DFT results

Formula, Space group, System, Theory, Remark, Result, expt.
ordered Si0.5Ge0.5, R3, at a pressure of 7.5 GPa, PBEsol, -, density of states within about 0.2 eV of the Fermi level 0.182 states/eV per atom, -
VSn, I4/mmm, -, LAK, -, density of states within about 0.2 eV of the Fermi level 0.782 states/eV per atom; mean Fermi velocity 2.965 10⁵ m/s; energy relative to the P6/mmm structure 59.63 meV/atom, -
V2PdSi2, Immm, -, MS1, -, density of states within about 0.2 eV of the Fermi level 0.480 states/eV per atom, -
TaRuCoMg, F-43m, -, LDA, -, density of states within about 0.2 eV of the Fermi level 0.193 states/eV per atom; mean Fermi velocity 3.864 10⁵ m/s, -
SrNiZn2, R3m, lattice parameters set to SrNiCu2 values, LAK, -, density of states within about 0.2 eV of the Fermi level 0.497 states/eV per atom; mean Fermi velocity 5.770 10⁵ m/s, -
Cu3Ga, Fm-3m, -, PBEsol, -, density of states within about 0.2 eV of the Fermi level 0.267 states/eV per atom; mean Fermi velocity 11.77 10⁵ m/s, -
Ba2RuZnO6, Fm-3m, uniaxial [111] strain of -2%, v2-sregTM, not the ground state, density of states within about 0.2 eV of the Fermi level 0.498 states/eV per atom; spin polarisation near the Fermi level 99.64 %; largest spin moment on one atom 1.283 μB, -
Ni3Ag, Pm-3m, lattice parameters set to Ni3In values, TPSS, -, density of states within about 0.2 eV of the Fermi level 1.201 states/eV per atom; mean Fermi velocity 2.754 10⁵ m/s; spin polarisation near the Fermi level -68.52 %; largest spin moment on one atom 0.544 μB, -
Zr2Al, I4/mcm, "under uniaxial strain of +4.5% in the [100] direction, other dimensions fixed", LDA, -, density of states within about 0.2 eV of the Fermi level 1.266 states/eV per atom, -
TaNbMn, Imma, -, HSE06, -, density of states within about 0.2 eV of the Fermi level 0.647 states/eV per atom; spin polarisation near the Fermi level 36.26 %; largest spin moment on one atom 3.471 μB, -
CuZnI3Br, P1, -, LDA, -, density of states within about 0.2 eV of the Fermi level 1.104 states/eV per atom, -
Cu3Au-type Mn3Pt, -, uniaxial [110] strain of +1.2%, PBEsol, doubtful, "density of states within about 0.2 eV of the Fermi level 0.616 states/eV per atom; mean Fermi velocity 3.769 10⁵ m/s; spin polarisation near the Fermi level -15.23 %; largest spin moment on one atom 2.667 μB; energy relative to the unstrained cell -135.6 meV/atom; uniaxial stress, positive in tension -0.620 GPa", "unstrained Mn3Pt (cubic, Pm-3m): ordered moment 3 μB (for Mn, 77 K)"
Sr2Cu3Ge, R-3m, on the lattice of Sr2Pd3Ge, HSE06, -, density of states within about 0.2 eV of the Fermi level 0.385 states/eV per atom, -
Sr2NaLaIr, P4/mmm, on the lattice of Sr2CaLaIr, AM05, -, density of states within about 0.2 eV of the Fermi level 0.600 states/eV per atom, -
In3As2, P-3m1, -, PBEsol, -, density of states within about 0.2 eV of the Fermi level 0.324 states/eV per atom, -
NbPtSi, P4/nmm, -, LDA, -, density of states within about 0.2 eV of the Fermi level 0.496 states/eV per atom, -